DFT results

compound, symmetry, system, functional, result
Ge2 Pd1 Ru1, P21, -, PBEsol, volume 14.4 Å³ per atom
(010)-oriented Ge1 O4 Si1 surface, P21/c, 8.6 Å thick film, PET-OMAD-S (machine-learned potential), specific surface energy 1.13 J/m^2
In4AlGaAs6, Cm, "(010) surface, 12.6 Å film", PBE, E_vac − E_VBM 4.76 eV
YSc4N5, C2/m, "C substituting for N (next to 6 Sc), 1 in 15", PBE0, calculated largest Eg near the Fermi energy 0.547 eV; calculated energy gap between occupied and unoccupied states 0.000 eV